α-cristobalite SiO$_2$(101) surface with 4.9 single silanol groups per nm², band of the O-H stretch of OH bonded to Hf and Si (one mode per cell) at the reacting site before the step Hf-O-H* + SiCl4 → Hf-O-SiCl3* + HCl (earlier: HfCl4 binds at O-H and loses Cl as HCl, then H2O replaces the grafted group's Cl with OH, releasing HCl (three times)), supercell cross-section 1.6 nm²
functional: PBEsol
remark: not checked against measurements; rough, from few k-points
total in-plane IR intensity per cell (both components added): 170 km/mol

a-Ga-Zn-O (cation ratio Ga:Zn = 2:1), O atom (bonded to 3 Ga; 3.86 Å from the defect) at interstitial H (charge +1; as a hydroxyl; nearest metals Ga at 2.4 Å, Zn at 2.5 Å, Zn at 2.5 Å, Ga at 2.7 Å and Ga at 2.8 Å)
functional: HSE06 on r²SCAN geometries
remark: such values missed their lab check; a learned potential made the glass
¹⁷O QCC (C_Q): 5.58 MHz

a-In–Ga–Zn–O with cation ratio In:Ga:Zn = 2:2:1, Ga atom (bonded to 6 O; 2.42 Å from the defect) at interstitial H (charge -1; as a hydroxyl; nearest metals Ga at 2.4 Å, In at 2.4 Å, Zn at 2.5 Å, Zn at 2.7 Å and In at 3.1 Å)
functional: r²SCAN
remark: such values missed their lab check; a learned potential made the glass; metals trap two of the electrons, and in HSE06 such forms are almost never as stable as charge +1; includes a lasting rearrangement of the glass
⁷¹Ga quadrupole coupling constant (C_Q): 9.1 MHz
asymmetry parameter of the nuclear quadrupole interaction: 0.85

an isolated pair of neutral Si and V atoms, lowest electronic state found, relative to the separate atoms
functional: scalar-relativistic Hartree-Fock
remark: not checked against measurements
interaction potential at an internuclear distance of 0.15 Å: 11091.4 eV
interaction potential at an internuclear distance of 0.2 Å: 6344.5 eV
interaction potential at an internuclear distance of 0.25 Å: 4030.9 eV
interaction potential at an internuclear distance of 0.3 Å: 2746.3 eV
interaction potential at an internuclear distance of 0.35 Å: 1868.8 eV
interaction potential at an internuclear distance of 0.4 Å: 1306.9 eV

amorphous Si$_3$N$_4$ surface with 4.3 NH$_2$ nm⁻² and 4.3 NH nm⁻², (cyclopentadienyl)tris(dimethylamido)hafnium adsorbed on a full inhibitor layer of CF3COOH (bound by CF3COOH + NH2* → C2O2F3* + NH3; 3.4 per nm²), less one molecule per cell,, simulation cell cross-section 1.16 nm²
functional: transition-state theory on rev-vdW-DF2//r²SCAN+rVV10
remark: not checked against measurements; one patch of a glass that a learned potential made; the slab has a lower form; with estimated vibrations
k$_B$ T² d ln k$_{des}$/dT for molecular desorption at 250 °C: 0.77 eV
log10[k$_{des}$,mol (s⁻¹)] at 150 °C: 9.9
log10[k$_{des}$,mol (s⁻¹)] at 250 °C: 11.6
log10[k$_{des}$,mol (s⁻¹)] at 350 °C: 12.8

P on the Al site at the coincidence interface between Al$_3$Sc(111) and N-terminated TiN(111), 0.87 nm² of interface per solute atom, surface cell ratio 1:4, relative rotation 0°, residual TiN strain -3.4% / -3.4%
functional: PBEsol
remark: the same calculation in r2SCAN missed its lab check; an idealized interface, with no sites tried inside the TiN; the conductor would break within itself first
free-surface minus interface segregation energy per solute atom (Rice-Wang, negative = embrittling), with the solute on the Al$_3$Sc fracture surface: -0.84 eV

ring-C6 adsorbed on Ni/Si-terminated NiSi(111), ring-C6: a ring of bare carbon atoms
functional: r²SCAN+rVV10//rev-vdW-DF2
remark: the same calculation in rev-vdW-DF2 missed its lab check; the surface itself rearranges
formation energy w.r.t. CH$_4$(g) + H$_2$(g): 11.38 eV

H/Si(001)-(2×1) (fully covered apart from the reacting sites), band of the rock of SiH3 bonded to Si (2 modes per cell) at the reacting site after the step Si2H6(g) → SiH3* + SiH3* (at neighbouring atoms of two dimers in one row (bare Si and bare Ge)), supercell cross-section 2.4 nm²
functional: PBEsol
remark: not checked against measurements; the product may have lower forms
IR intensity per cell with the field normal to the surface: 1.3 km/mol

Y-doped polar orthorhombic Hf$_{0.5}$Zr$_{0.5}$O$_2$ (Pca2₁) with Y on 6.25% of cation sites and charge-compensating vacancies on 1.56% of O sites, Hf$_{15}$Zr$_{15}$Y$_2$O$_{63}$ SQS supercell, one configuration, matched to the polar phase's (001) plane at -2% biaxial strain, own lowest-energy orientation
functional: r²SCAN+rVV10
remark: not checked against measurements
shortest edge length of the pseudo-cubic unit cell: 4.954 Å
intermediate axis length of the pseudocubic unit cell: 5.157 Å
longest edge of the pseudocubic cell: 5.285 Å

baddeleyite-type hafnia, Cu$_\text{Hf}$, charge -2, spin 1/2, about C1 symmetry, nucleus: Cu with 4 O at 1.91 to 2.11 Å, part of the defect and with the most spin
functional: DD-PBE0 on HSE06 geometries
remark: transition-metal guests' couplings missed their lab check; much of the isotropic part may be the PAW potential's error; the orbital term is left out, and may be large
isotropic hyperfine coupling constant a$_{iso}$ for ⁶³Cu: -306 MHz

gas-phase ligand exchange Ir(EtCp)(chd) + AlCl3 → Ir(chd)Cl + Al(EtCp)Cl2, chd: 1,3-cyclohexadiene
functional: PBE0-D3(BJ)//ωB97X-D3(BJ)
remark: not checked against measurements
ΔH$_{TS}$ (298 K, singlet, step 1 of 2, vs. separated reactants): -1.9 kJ/mol

amorphous InGaZnO$_4$, Ga atom (bonded to 4 O; 3.14 Å from the defect) at an O vacancy (charge +2; the missing O was bonded to 1 In, 1 Ga and 2 Zn; nearest metals Zn at 1.9 Å, Ga at 2.1 Å, Zn at 2.5 Å, In at 3.0 Å and Ga at 3.1 Å)
functional: r²SCAN
remark: not checked against measurements; a learned potential made the glass; without the cell's charged background, about 0.2 eV higher per unit of positive charge; with the core hole its sign may differ
initial-state Ga 1s core-level binding energy shift relative to the Ga average in the defect-free film: 0.29 eV
Ga 1s binding energy shift in the initial-state approximation, relative to the same atom without the defect: 0.30 eV

bare Ru(0001), reaction HfCp(NMe2)3 → Hf(C5H5)(NMe2)2* + NMe2* (HfCp(NMe2)3 = (cyclopentadienyl)tris(dimethylamido)hafnium) at a full inhibitor layer of methanethiol (bound by MeSH → CH3S* + ½ H2; 6.3 per nm²), less one molecule per cell,, 1.57 nm² cell
functional: optB88-vdW//r²SCAN+rVV10
remark: not checked against measurements; the inhibitors move aside, over an unknown barrier
transition-state energy relative to the separated reactants: 1.56 eV
activation barrier from the adsorbed state: 2.44 eV
change in transition-state energy due to the inhibitor (inhibited − uninhibited, most favorable site on each): 3.27 eV
reaction energy to the adsorbed products, relative to the separated reactants: 1.47 eV

cubic molybdenum [Im$\bar{3}$m], step running along the [001] direction on the (110) facet, Mo atom coordinated by 11 atoms within 3.25 Å, non-reconstructed (310) vicinal with single-height steps separating terraces of width 4.4 Å
functional: PBEsol
outward relaxation perpendicular to the vicinal surface relative to the bulk-terminated position: 0.00 Å
mean signed deviation of bond lengths from their bulk values: -1.0 %
ε$_d$ − E$_F$ (occupied states only): -2.51 eV

gas-phase dissociative ionization e⁻ + i-C3F7CN → CF3CF(CF2)CN⁺ + F + 2 e⁻, parent molecule: heptafluoroisobutyronitrile
functional: r²SCAN-D4//ωB97X-D3(BJ)
minimum energy thermochemically required for the reaction at 0 K: 14.37 eV

tetragonal titanium trialuminide [I4/mmm], Mn$_\text{Al}$, lowest-energy inequivalent site, rich limits bounded by the elemental phases or spontaneous vacancy formation, competing compounds not considered
functional: optB86b-vdW on r²SCAN geometries
remark: not checked against measurements
solution energy of Mn under Ti-rich conditions, relative to bulk Mn: 0.53 eV
solution energy of Mn under Al-rich conditions, relative to bulk Mn: 1.07 eV

slab model of the tetragonal Hf$_{0.5}$Zr$_{0.5}$O$_2$ (112) surface (P42/nmc, free-standing, 8 cation layers), indexing cell: 3.6 × 3.6 × 5.2 Å, cation order: alternating Hf/Zr planes, H$_2$O coverage: 1 per 37 Å² cell on each face
functional: one-shot HSE06 on r²SCAN+rVV10 orbitals and geometries
remark: the same calculation in r2SCAN+rVV10 missed its lab check; it may have no barrier to the lower form; only metastable
surface formation energy (mean of both faces, relative to the crystal and free H2O at 0 K): 0.57 J/m²

a-In–Ga–Zn–O with cation ratio In:Ga:Zn = 1:1:2, O atom (of those within 4 Å) whose 1s level changes most at an O vacancy (charge 0)
functional: LAK ΔSCF on r²SCAN geometries
remark: not checked against measurements; a learned potential made the glass; some sites may ionize in a larger cell; some sites aren't minima in HSE06; some sites include a lasting rearrangement of the glass
ΔE$_B$(O 1s) relative to the O average in the defect-free film (mean of 21 sites): -0.19 eV
O 1s core-level binding energy shift relative to the O average in the defect-free film (minimum over 21 sites): -1.17 eV
shift in O 1s core-electron binding energy (ΔCEBE) from the O average of the film without defects, maximum of 21 sites: 0.78 eV
1σ scatter in ΔE$_B$(O 1s) over 21 sites: 0.47 eV
average O 1s binding energy shift of the 4 O atoms coordinated by 1 In, 1 Ga and 2 Zn, with respect to the O average in the defect-free film: -0.11 eV
O 1s core-level shift (CLS) from the mean O 1s binding energy of the defect-free film, averaged over the 3 sites with 1 In and 3 Zn nearest neighbours: -0.16 eV

the gas-phase ion-pair formation e⁻ + SiH2(nPr) → SiH2⁻ + nPr⁺ (rearranged) + e⁻
functional: r²SCAN-D4//ωB97X-D3(BJ)
remark: not checked against measurements
minimum energy thermochemically required for the reaction at 0 K: 8.61 eV

antipolar orthorhombic (Pbca) HfO2 with Si on 6.25% of the cation sites, clamped to the polar phase's (001) plane at +2% biaxial strain, in its own lowest orientation, one quasi-random Hf30Si2O64 cell
functional: PBEsol
remark: not checked against measurements
relative energy ΔE (vs. monoclinic film): 111.0 meV per formula unit

gas-phase ion-pair formation e⁻ + SnEt2Cl2 → SnEtCl2⁻ + C2H5⁺ + e⁻
functional: B2GP-PLYP-D3(BJ)//ωB97X-D3(BJ)
remark: not checked against measurements
minimum energy thermochemically required for the reaction at 0 K: 7.68 eV

dissociative (e,2e) reaction of gas-phase BeF yielding Be⁺ and atomic F
functional: r²SCAN-D4//ωB97X-D3(BJ)
remark: not checked against measurements
minimum energy thermochemically required for the reaction at 0 K: 14.90 eV

bare Cu(111) following iodine adsorption, 13.7 × 10¹⁴ cm⁻² I added, reaction HI(g) → I(surface) + 1/2 H2(g), 0.66 nm^2 surface supercell
functional: rev-vdW-DF2//r²SCAN+rVV10
remark: r2SCAN+rVV10 missed its lab check; a rebuilt layer, which a real surface needn't reach; r2SCAN+rVV10's magnetism here may be an artefact
avg. reaction energy, zero to current coverage: -0.93 eV

Si + Ru system (two neutral atoms in free space), lowest potential curve found, separated-atom asymptote set to zero
functional: scalar-relativistic Hartree-Fock
remark: not checked against measurements
interaction potential at an internuclear distance of 0.2 Å: 11126.6 eV
interaction potential at an internuclear distance of 0.25 Å: 6815.8 eV
interaction potential at an internuclear distance of 0.3 Å: 4471.5 eV
interaction potential at an internuclear distance of 0.35 Å: 3111.6 eV
interaction potential at an internuclear distance of 0.4 Å: 2228.7 eV
interaction potential at an internuclear distance of 0.45 Å: 1594.6 eV